[rev-vdW-DF2//r2SCAN+rVV10] α-cristobalite SiO2(101) with 4.9 single silanols per nm², reaction O-Zr(NEtMe)3* + O3 → O-Zr(NEtMe)2(NMeCHMe-OOOH)* (oxidant's insertion; following O-H* + Zr(NEtMe)4 → O-Zr(NEtMe)3* + HNEtMe; the grafted Zr is bonded to one O and one OH of the surface), 1.63 nm² cell (remark: not checked against measurements; an electron probably moves on adsorption; its electronic state is in doubt; the surface has already gained unpaired spins): adsorption energy of the reactant before it reacts (negative values mean binding) = -1.44 eV